DFT results

Crystal, Case, Theory, Remark, Result
a-Si3N4 slab terminated by NH2 (4.3 nm⁻²) and NH (4.3 nm⁻²), "reaction Mo(CO)6 → Mo(CO)5* + CO at a full inhibitor layer of butanoic acid (bound by nPrCOOH + NH2* → C4H7O2* + NH3; 4.3 per nm²), less one molecule per cell,, surface cell area 1.16 nm²", ωB97M-V//r2SCAN+rVV10, not checked against measurements; an unconfirmed saddle; its edge-sharing tetrahedra may be unusually reactive; one patch of a glass that a learned potential made; the slab has a lower form, "transition-state energy (relative to the separated reactants) 0.97 eV; activation barrier (from the adsorbed state) 1.66 eV; shift of the transition-state energy by the inhibitor (inhibited less uninhibited surface, each at its best site) 0.40 eV"
a-SiO2 slab with 4.1 surface OH per nm², "reaction O-H* + Ta(NMe2)5 → O-Ta(NMe2)4* + HNMe2 (Ta(NMe2)5 = pentakis(dimethylamido)tantalum) at a full inhibitor layer of (dimethylamino)trimethylsilane (bound by SiMe3(NMe2) + H* → SiC3H9* + C2H7N; 2.8 per nm²), less one molecule per cell,, surface cell area 1.45 nm²", rev-vdW-DF2//r2SCAN+rVV10, not checked against measurements; one patch of a glass that a learned potential made; the slab has a lower form, "transition-state energy (relative to the separated reactants) 0.07 eV; activation barrier (from the adsorbed state) 0.68 eV; shift of the transition-state energy by the inhibitor (inhibited less uninhibited surface, each at its best site) 1.17 eV; reaction energy (from the separated reactants to the adsorbed products) -0.49 eV; reaction energy (from the separated reactants to the separated products) -0.27 eV"
clean (111) surface of copper, "reaction RuCp2 → C10H9Ru* + H* (by C-H scission; RuCp2 = bis(cyclopentadienyl)ruthenium) at a full inhibitor layer of ethanol (bound by EtOH → C2H5O* + ½ H2; 4.7 per nm²), less one molecule per cell,, surface cell area 1.48 nm²", optB88-vdW//r2SCAN+rVV10, "not checked against measurements; an unconfirmed saddle; the inhibitors move aside, over an unknown barrier", "transition-state energy (relative to the separated reactants) 1.12 eV; activation barrier (from the adsorbed state) 1.89 eV; shift of the transition-state energy by the inhibitor (inhibited less uninhibited surface, each at its best site) 0.72 eV"
clean (110) surface of tungsten, "reaction Ta(NtBu)(NMe2)3 → Ta(NtBu)(NMe2)2* + NMe2* (Ta(NtBu)(NMe2)3 = (tert-butylimido)tris(dimethylamido)tantalum) at a full inhibitor layer of (dimethylamino)trimethylsilane (bound by SiMe3(NMe2) → SiC5H14N* + ½ H2; 2.0 per nm²), less one molecule per cell,, surface cell area 1.48 nm²", rev-vdW-DF2//r2SCAN+rVV10, not checked against measurements, "transition-state energy (relative to the separated reactants) -1.07 eV; activation barrier (from the adsorbed state) 0.55 eV; shift of the transition-state energy by the inhibitor (inhibited less uninhibited surface, each at its best site) 2.65 eV; reaction energy (from the separated reactants to the adsorbed products) -1.64 eV"
amorphous HfO2 with 6.7 OH per nm², "reaction Hf(NMe2)4 → HfC8H24N4(H)* (in which the surface's O-H bond parts, with what it took from the surface in brackets; Hf(NMe2)4 = tetrakis(dimethylamido)hafnium) at a full inhibitor layer of 3-hexyne (bound by hexyne + H* → C6H11*; 2.5 per nm²), less one molecule per cell,, 1.19 nm² cell", r2SCAN+rVV10, not checked against measurements; an unconfirmed saddle; one patch of a glass that a learned potential made, "transition-state energy (relative to the separated reactants) -1.00 eV; activation barrier (from the adsorbed state) 0.03 eV; shift of the transition-state energy by the inhibitor (inhibited less uninhibited surface, each at its best site) 1.46 eV"
a-Al2O3 slab with 7.2 surface OH per nm², "reaction [C4H10O3P]* + Ru(tmm)(CO)3 → [C4H10O3P]Ru(tmm)(CO)2* + CO (Ru(tmm)(CO)3 = tricarbonyl(trimethylenemethane)ruthenium) at a full inhibitor layer of butylphosphonic acid (bound by BuPO3H2 + OH* → PC4H10O3* + H2O; 5.4 per nm²), surface cell area 1.11 nm²", optB88-vdW//r2SCAN+rVV10, "not checked against measurements; from a constrained structure, not a true saddle; one patch of a glass that a learned potential made; the reference layer relaxed to a lower form; the slab has a lower form", transition-state energy (relative to the separated reactants) 3.08 eV; activation barrier (from the adsorbed state) 3.82 eV
clean (0001) surface of ruthenium, "reaction [C5H14NSi]* + AlMe3 → Me* + [C5H14NSi]AlMe2* (AlMe3 = trimethylaluminium) at a full inhibitor layer of (dimethylamino)trimethylsilane (bound by SiMe3(NMe2) → SiC5H14N* + ½ H2; 1.9 per nm²), surface cell area 1.57 nm²", rev-vdW-DF2//r2SCAN+rVV10, not checked against measurements; an unconfirmed saddle, transition-state energy (relative to the separated reactants) 0.78 eV; activation barrier (from the adsorbed state) 1.39 eV
clean TiN(100), "reaction RuO4 → RuO3* + O* at a full inhibitor layer of CF3COOH (bound by CF3COOH → C2O2F3* + ½ H2; 5.6 per nm²), less one molecule per cell,, surface cell area 1.78 nm²", optB88-vdW//r2SCAN+rVV10, not checked against measurements, "transition-state energy (relative to the separated reactants) -2.87 eV; activation barrier (from the adsorbed state) 0.91 eV; shift of the transition-state energy by the inhibitor (inhibited less uninhibited surface, each at its best site) 3.20 eV; reaction energy (from the separated reactants to the adsorbed products) -3.12 eV"